Simulation summary

crystal  space group  system  theory  remark  result
Ba<sub>4</sub>Co  #43  -  r2SCAN  -  DOS within ~0.2 eV of E<sub>F</sub> 1.003 states/eV per atom
NiSi  Pmmn  +1.2% shear strain between [100] and [001]  LAK  -  DOS within ~0.2 eV of E<sub>F</sub> 0.253 states/eV per atom; average band velocity magnitude at E<sub>F</sub> 6.118 10⁵ m/s
YAgGa  #12  -  HSE06  -  DOS within ~0.2 eV of E<sub>F</sub> 0.392 states/eV per atom
ScAuIn<sub>5</sub>  #123  -1% axial strain in the [001] direction  PBEsol  -  DOS within ~0.2 eV of E<sub>F</sub> 0.432 states/eV per atom; E<sub>strained</sub> − E<sub>unstrained</sub> 0.416 meV/atom; σ (uniaxial, tension positive) -0.622 GPa
Sr<sub>4</sub>Cd<sub>3</sub>Ga  #25  -  r2SCAN  -  DOS within ~0.2 eV of E<sub>F</sub> 0.832 states/eV per atom; Hill-averaged shear modulus G<sub>H</sub> 11.43 GPa; Young's modulus (Voigt–Reuss–Hill average) 29.99 GPa; Poisson's ratio (Voigt–Reuss–Hill average) 0.312; polycrystalline longitudinal elastic wave velocity v<sub>l</sub> 3.016 km/s; transverse sound velocity v<sub>t</sub> of the polycrystalline aggregate 1.576 km/s
Hf5Hg4Al  P4/mmm  on the lattice of Hf5Zn4Al  PBEsol+SOC  -  DOS within ~0.2 eV of E<sub>F</sub> 0.626 states/eV per atom
Cr2Ir3  I4/mmm  -  r2SCAN  -  DOS within ~0.2 eV of E<sub>F</sub> 0.875 states/eV per atom
PdAu<sub>2</sub>Sn<sub>4</sub>  #166  keeping the PdAu<sub>2</sub>In<sub>4</sub> lattice  SCAN  -  DOS within ~0.2 eV of E<sub>F</sub> 0.388 states/eV per atom
LiS  #225  -  WC  -  DOS within ~0.2 eV of E<sub>F</sub> 0.917 states/eV per atom; average band velocity magnitude at E<sub>F</sub> 4.375 10⁵ m/s
Ga<sub>2</sub>GeN  #194  -  rSCAN  -  DOS within ~0.2 eV of E<sub>F</sub> 0.319 states/eV per atom
Au<sub>3</sub>Cd  #139  +2% axial strain in the [110] direction  PBEsol+SOC  -  DOS within ~0.2 eV of E<sub>F</sub> 0.310 states/eV per atom; average band velocity magnitude at E<sub>F</sub> 12.03 10⁵ m/s
Ti<sub>8</sub>Ir  #139  pressurized to 4 GPa  r2SCAN  -  DOS within ~0.2 eV of E<sub>F</sub> 1.623 states/eV per atom
YPd<sub>2</sub>Ge<sub>2</sub>  #139  -  LDA  -  DOS within ~0.2 eV of E<sub>F</sub> 0.521 states/eV per atom
Cu3Au-type TiPt<sub>3</sub>  -  +1% [001] uniaxial strain, lateral dimensions fixed  PBEsol  doubtful  DOS within ~0.2 eV of E<sub>F</sub> 0.457 states/eV per atom; average band velocity magnitude at E<sub>F</sub> 2.431 10⁵ m/s
Cu<sub>7</sub>Cd  #225  -  LDA  -  DOS within ~0.2 eV of E<sub>F</sub> 0.300 states/eV per atom
L12 PtNi3  Pm-3m  -  MVS  -  DOS within ~0.2 eV of E<sub>F</sub> 1.430 states/eV per atom; average band velocity magnitude at E<sub>F</sub> 2.834 10⁵ m/s; spin polarisation near the Fermi level -79.24 %; maximum spin magnetic moment on a single atom 0.838 Bohr magnetons
Ce<sub>2</sub>Ir<sub>3</sub>PdSi<sub>4</sub>  #115  -  HSE06  -  DOS within ~0.2 eV of E<sub>F</sub> 0.463 states/eV per atom; spin polarisation near the Fermi level 0.37 %; maximum spin magnetic moment on a single atom 0.955 Bohr magnetons
VW<sub>2</sub>Si<sub>6</sub>  #71  +1.6% axial strain in the [100] direction  r2SCAN  -  DOS within ~0.2 eV of E<sub>F</sub> 0.280 states/eV per atom; E<sub>strained</sub> − E<sub>unstrained</sub> 2.823 meV/atom; σ (uniaxial, tension positive) 4.458 GPa
VAu<sub>3</sub>  #221  -  r²SCAN+rVV10  -  DOS within ~0.2 eV of E<sub>F</sub> 0.736 states/eV per atom; average band velocity magnitude at E<sub>F</sub> 3.322 10⁵ m/s; spin polarisation near the Fermi level 45.34 %; maximum spin magnetic moment on a single atom 2.669 Bohr magnetons
La<sub>2</sub>MnAlO<sub>6</sub>  #148  -  r2SCAN  -  DOS within ~0.2 eV of E<sub>F</sub> 0.304 states/eV per atom; spin polarisation near the Fermi level 100 %; maximum spin magnetic moment on a single atom 3.511 Bohr magnetons
IrNi3Ge2Si2  Pm  +2.4% uniaxial strain along [001]  PBEsol  -  DOS within ~0.2 eV of E<sub>F</sub> 0.286 states/eV per atom; E<sub>strained</sub> − E<sub>unstrained</sub> 3.596 meV/atom; σ (uniaxial, tension positive) 3.704 GPa
WReSeS<sub>3</sub>  -  2D sheet  LDA  -  DOS within ~0.2 eV of E<sub>F</sub> 0.506 states/eV per atom
RuNb3C2N2  P3m1  on the lattice of TaNb3C2N2  r2SCAN  -  DOS within ~0.2 eV of E<sub>F</sub> 0.443 states/eV per atom
Cs<sub>2</sub>MoBr<sub>5</sub>I  #107  keeping the Rb<sub>2</sub>MoBr<sub>5</sub>I lattice  r2SCAN  -  DOS within ~0.2 eV of E<sub>F</sub> 0.326 states/eV per atom; spin polarisation near the Fermi level 99.99 %; maximum spin magnetic moment on a single atom 1.735 Bohr magnetons